{"formula": "platinum (Pt)", "sg": "Fm-3m, no. 225", "case": "open [11-2] step on the (111) surface, unreconstructed, one layer high, from the vicinal (354) surface with terraces 11.1 Å wide", "xc": "DFT-PBEsol", "remark": "such dipoles came out smaller than the few measured ones", "step dipole moment per period (positive if it lowers the work function) [D]": 0.235}